Calculated properties

[MACE-MPA-0 (machine-learned potential)] MgHgO2 (R-3m): C44 = 8.03 GPa, Poisson's ratio (Hill) = 0.347
[r2SCAN] AlCuNiTi (F-43m): C44 = 109.8 GPa, Poisson's ratio (Hill) = 0.310, polycrystalline longitudinal sound velocity = 6.408 km/s, speed of sound (shear waves, polycrystal) = 3.362 km/s, Debye temperature (elastic) = 477.2 K
[SevenNet-0 (machine-learned potential)] AsO6PSc2 (R3m): C44 = 17.55 GPa, highest Gamma-point phonon wavenumber of the calculated cell = 698.8 1/cm, formation energy referenced to the R3m phases of ScAsO3 and ScPO3 = 20.26 meV atom⁻¹, Poisson's ratio (Hill) = 0.340, polycrystalline longitudinal sound velocity = 5.494 km/s, speed of sound (shear waves, polycrystal) = 2.706 km/s
[MACE-MPA-0 (machine-learned potential)] Ge3O6Sn (R-3): C44 = 48.07 GPa, Poisson's ratio (Hill) = 0.248, polycrystalline longitudinal sound velocity = 5.348 km/s, speed of sound (shear waves, polycrystal) = 3.097 km/s, Debye temperature (elastic) = 439.0 K
[GFN1-xTB (tight binding)] AsGa6N5 (P31m): C44 = 37.68 GPa, Poisson's ratio (Hill) = 0.268, empirically predicted hardness HV = 6.971 GPa, polycrystalline longitudinal sound velocity = 5.176 km/s, speed of sound (shear waves, polycrystal) = 2.915 km/s, Debye temperature (elastic) = 397.3 K
[SevenNet-0 (machine-learned potential)] IO6PtRb (P312): C44 = 11.93 GPa, Poisson's ratio (Hill) = 0.323, polycrystalline longitudinal sound velocity = 3.611 km/s, speed of sound (shear waves, polycrystal) = 1.847 km/s, Debye temperature (elastic) = 238.3 K
[PET-OMat-S (machine-learned potential)] Cd3MgS2Se2 (R3m): C44 = 14.17 GPa, Poisson's ratio (Hill) = 0.350, polycrystalline longitudinal sound velocity = 3.981 km/s, speed of sound (shear waves, polycrystal) = 1.914 km/s, Debye temperature (elastic) = 213.0 K
[r2SCAN] AgO4Os (I-4) (remark: doubtful: it relaxed to a cell whose proportions differ from the given one's by over 8%): C44 = 4.65 GPa, largest single-site spin moment (m_max) = 0.398 μ_B
[MACE-MPA-0 (machine-learned potential)] Ga4La (I4/mmm): C44 = 36.13 GPa, Poisson's ratio (Hill) = 0.329, polycrystalline longitudinal sound velocity = 3.705 km/s, speed of sound (shear waves, polycrystal) = 1.869 km/s, Debye temperature (elastic) = 226.8 K
[GFN1-xTB (tight binding)] Al5InP6 (R3): C44 = 26.93 GPa, Poisson's ratio (Hill) = 0.294, empirically predicted hardness HV = 4.992 GPa, polycrystalline longitudinal sound velocity = 6.471 km/s, speed of sound (shear waves, polycrystal) = 3.497 km/s, Debye temperature (elastic) = 412.9 K
[Stillinger-Weber (force field)] Cd3HgSTe3 (R3m): C44 = 19.20 GPa, Poisson's ratio (Hill) = 0.302, polycrystalline longitudinal sound velocity = 3.450 km/s, speed of sound (shear waves, polycrystal) = 1.839 km/s, Debye temperature (elastic) = 193.8 K
[PET-OMAD-S (machine-learned potential)] chalcopyrite cadmium germanium phosphide (I-42d): C44 = 42.91 GPa, Poisson's ratio (Hill) = 0.299, polycrystalline longitudinal sound velocity = 5.005 km/s, speed of sound (shear waves, polycrystal) = 2.679 km/s, Debye temperature (elastic) = 317.4 K [experiment: Debye temperature 340 K (chalcopyrite)]